First-principles data

Ag<sub>2</sub>GaO<sub>4</sub>(101) slab [I4<sub>1</sub>/amd] by r²SCAN -> electron work function 5.8 eV
Ti<sub>3</sub>Te<sub>2</sub>(001) slab [I4/mmm] by r2SCAN+rVV10 -> electron work function 4.1 eV
Hf<sub>5</sub>TaC<sub>4</sub>(001) slab [C2/m] by r²SCAN -> electron work function 3.3 eV
Mg3Rh2Pd2Pb [P4/mmm], (001) surface by r²SCAN -> electron work function 4.1 eV
Pd<sub>13</sub>Si<sub>2</sub>(131) slab [P-1] by r²SCAN -> electron work function 5.0 eV
LiNi<sub>2</sub>Sn<sub>2</sub>(0001) slab [P-3m1], nonmagnetic calculation by r²SCAN -> electron work function 4.5 eV
Pt<sub>8</sub>GeB<sub>3</sub>(10-10) slab [P-3m1] by r²SCAN -> electron work function 5.3 eV
CoPt(111) slab [Cmcm] by r²SCAN -> electron work function 5.1 eV
Bi<sub>4</sub>Cu<sub>4</sub>O<sub>4</sub>S<sub>5</sub>(001) slab [P2/m] by r2SCAN+rVV10 -> electron work function 6.2 eV
MgPt<sub>2</sub>Al<sub>2</sub>(110) slab [I4/mmm] by GGA-PBEsol -> electron work function 4.5 eV
GaCo2Dy [Pmma, #51], (001) surface by r²SCAN -> electron work function 3.6 eV
TiRhSn(100) slab [F-43m] by r²SCAN -> electron work function 4.1 eV
Co<sub>5</sub>Ge(11-21) slab [P-3m1] by r²SCAN -> electron work function 4.5 eV
ZrCo<sub>2</sub>Si<sub>2</sub>(105) slab [I4/mmm], nonmagnetic calculation by r²SCAN -> electron work function 4.1 eV
ZrTiSi(114) slab [I4/mmm] by GGA-PBEsol -> electron work function 3.9 eV
NaCu<sub>4</sub>Cd<sub>2</sub>Ga<sub>5</sub>(101) slab [P4/mbm] by r²SCAN -> electron work function 4.0 eV